First-principles data

Q: What does PBE give for Fe (No. 225) (remark: doubtful)?
A: The single-crystal elastic constant C44 is 245.9 GPa, the VRH Poisson's ratio is 0.244, the polycrystalline longitudinal elastic wave velocity v_l is 7.591 km s⁻¹, the polycrystalline shear wave velocity is 4.415 km s⁻¹ and the Debye temperature derived from elastic moduli is 670.0 K.
In experiments on Fe (Im-3m), the transverse speed of sound is 3.23 km/s (polycrystal, 293 K) and the Debye temperature is 453 K (calorimetric, heat capacity Debye fit). In experiments on Fe (phase not stated), the longitudinal speed of sound is 5950 m/s (polycrystal, 293 K, isotropic, unbounded solid). In experiments on Fe (α, Im-3m), the Poisson's ratio is 0.28 (293 K).

Task: estimate the PBEsol result for AgAl (P-6m2) (-1% biaxial strain in the (0001) plane).
Answer: perpendicular strain ε_⊥ along the (0001) normal 0.835 %